First-principles data

formula  system  theory  remark  result
elemental silicon (Si)  substitutional zinc impurity next to chromium in an interstitial position (Zn_Si–Cr_i), charge 0, spin 2, about Cs symmetry, nucleus: Si with 4 Si at 2.33 to 2.36 Å, 4.86 Å from the atom with the most spin, mean of 2 alike  DD-PBE0 on HSE06 geometries  -  ∫(ρ↑ − ρ↓) dV over the atom's Voronoi cell 0.015 electrons
surface-fluorinated monoclinic HfO2(001) bearing 7.6 bridging fluorine atoms per square nanometer  surface Hf atom (bonded to 4 O and 2 F, and to O of the adsorbate; 1.0 Å below the adsorbate-free surface's top heavy atom) beside intact adsorbed acetylacetone (enol), coverage 0.95 per nm²  r2SCAN+rVV10  one of several forms of this termination; the surface is metastable, as it has a lower form  shortest Hf–O bond length 1.94 Å; distance from Hf to its farthest bonded O neighbor 2.27 Å; shortest Hf–F bond length 2.11 Å; distance from Hf to its farthest bonded F neighbor 2.17 Å; Hf(surface)-O(adsorbate) bond distance 2.20 Å
(001)-oriented polar orthorhombic HfO2 (space group Pca2_1) between short-circuited niobium-terminated NbN(111) electrodes  8 cation planes thick, rock-salt NbN strained to fit the film, abrupt single-domain model, polarization counted from cubic fluorite  RPBE on r2SCAN+rVV10 geometries  not checked against measurements  out-of-plane E-field in the film (negative if depolarizing) 4.7 MV/cm
clean Ta(110) single-crystal surface  ordered monolayer of the amine C4H11N (R-NH2 → RNH2*, R = butyl), 5.21 molecules per nm², 2 per cell  rev-vdW-DF2  this kind of calculation missed its lab check; such tilts were far too large  mean tilt angle θ of the tails relative to the surface normal 22 deg